Calculated properties

With LDA, we obtain for WCo2 (Fd-3m) a calculated electronic band gap of 0.0 eV. With r2SCAN+rVV10, we obtain for Pb<sub>3</sub>Si<sub>4</sub>C<sub>3</sub>Ge<sub>4</sub> (R3m, no. 160) a volume of 19 Å3/atom. With PBE+D3, we obtain for ordered AlAs<sub>0.5</sub>Sb<sub>0.5</sub> (P-4m2, no. 115) an enthalpy of formation of -0.3 eV per atom. Calculations on W<sub>2</sub>Mo<sub>2</sub>S<sub>3</sub>Te<sub>5</sub> (Pm, no. 6) (+1.5% uniaxial strain along [100]) with r2SCAN+D3(BJ) yield a m<sub>h</sub>* (harmonic average over directions) of 1.584 m_0, a strain energy of 2.263 meV/atom and a uniaxial tensile stress (negative in compression) of 2.160 GPa. Calculations on Pt<sub>7</sub>Ni (P2/m, no. 10) (-1% biaxial strain in the (001) plane) with GGA-PBEsol yield a maximum distance from Ni to its first-shell neighbors of 2.717 Å and a strain perpendicular to the (001) plane of 1.050 %. Calculations on Zn<sub>2</sub>Ge<sub>3</sub>Sn<sub>3</sub>O<sub>8</sub> (P4mm, no. 99) with r2SCAN+rVV10 (remark: doubtful: it includes the strain energy of another functional's geometry) yield an enthalpy of formation of -1.2 eV per atom. Calculations on a two-dimensional structure of WS<sub>2</sub> (+3% uniaxial strain along a shortest lattice vector) with GFN1-xTB (tight binding) (remark: without LO-TO splitting) yield an ω<sub>max</sub>(Γ) of 442 cm^-1. With GGA-PBE, we obtain for Cs<sub>2</sub>SnBr<sub>3</sub>I<sub>3</sub> (Fmm2, no. 42) (+2.4% biaxial strain in the (100) plane, other dimensions held) a strain energy of 2.315 meV/atom and an average in-plane normal stress (+ tensile, − compressive) of 0.324 GPa. Calculations on ZrTi<sub>4</sub>V<sub>2</sub>N<sub>7</sub> (R3m, no. 160) (+2% biaxial strain in the (0001) plane, other dimensions held) with GGA-PBE (remark: doubtful) yield a strain energy of 15.09 meV/atom. Calculations on AgTaO<sub>3</sub> (R-3c, no. 167) with HSE06@PBE yield a calculated electronic band gap of 3.8 eV. With PET-OMat-S (machine-learned potential), we obtain for Ru<sub>2</sub>PtPd<sub>2</sub>Ni<sub>3</sub> (Pmm2, no. 25) an arithmetic mean of the Voigt and Reuss shear moduli of 83.14 GPa, a Young's modulus (Voigt–Reuss–Hill average) of 219.9 GPa, a ν<sub>VRH</sub> of 0.322, a speed of sound (longitudinal, polycrystalline) of 5.093 km/s, a transverse sound velocity v<sub>t</sub> of the polycrystalline aggregate of 2.608 km/s and a Debye characteristic temperature from elastic data of 366.6 K. With SevenNet-l3i5 (machine-learned potential), we obtain for Mg<sub>6</sub>CdZnO<sub>8</sub> (P4/mmm, no. 123) (-2% uniaxial strain along [001]) a volume of 10 Å3/atom. Calculations on a two-dimensional structure of CdBr<sub>2</sub> with GGA-PBE yield an IP of 7.3 eV. With GGA-PBEsol, we obtain for Mg<sub>2</sub>Cd<sub>2</sub>CaZnS<sub>6</sub> (Cm, no. 8) a lowest optical phonon frequency at Γ (imaginary shown as negative) of 42.19 cm^-1, a mean high-frequency relative permittivity of 5.006 and a long-wavelength refractive index n<sub>∞</sub> averaged over polarisation directions of 2.237. Calculations on orthorhombic MgSnN<sub>2</sub> with MACE-MPA-0 (machine-learned potential) yield a volume of 14 Å3/atom. With GGA-PBEsol, we obtain for Ca<sub>2</sub>NCl (R-3m, no. 166) a static relative permittivity of 14.